| formula | space group | method | density ρ [g/cc] | energy relative to the most stable decomposition products [meV per atom] | energy of cohesion [eV/atom] | density of states at the Fermi level [per eV per atom] |
|---|---|---|---|---|---|---|
| BiCuCa | No. 194 | PBE | 6.81 | 43 | 3.14 | 0.06 |